a single W adatom on one layer of pseudomorphic Pd on Ru(0001)
functional: r2SCAN+rVV10
remark: functionals disagree on its spin; the added element's arrangement is assumed
distance to the nearest Pd atom (at its lowest site): 2.44 Å
height above the clean surface's outermost atom (at its lowest site): 1.87 Å
Bader charge (at its lowest site): 0.66 e
magnitude of its Hirshfeld spin moment (at its lowest site): 2.49 μB
energy in the hcp hollow less that in the fcc hollow: -0.067 eV

individual Ru atom on the (100) surface of Pd
functional: DFT (PBEsol)
distance to the nearest Pd atom (at the easiest hop's saddle): 2.35 Å
height above the clean surface's outermost atom (at the easiest hop's saddle): 1.69 Å
Bader charge (at the easiest hop's saddle): 0.32 e
magnitude of its Hirshfeld spin moment (at the easiest hop's saddle): 2.69 μB

single palladium adatom on one pseudomorphic layer of Pd on Mo(110)
functional: r2SCAN+rVV10
remark: the added element's arrangement is assumed
distance to the nearest Pd atom (at the easiest hop's saddle): 2.54 Å
height above the clean surface's outermost atom (at the easiest hop's saddle): 2.06 Å
Bader charge (at the easiest hop's saddle): -0.12 e
magnitude of its Hirshfeld spin moment (at the easiest hop's saddle): 0.00 μB